Simulation summary

Formula, Space group, Functional, Wire-grid extinction ratio at 193 nm [dB], Wire-grid transmittance at 193 nm [%]
VMnLiO₄, Cmcm, "Meep, on r2SCAN+U with the gap of HSE06", 31.8, 31